First-principles data

According to r2SCAN+D3(BJ), HfSSe (C2/m) has a formation energy of -1.72 eV/atom.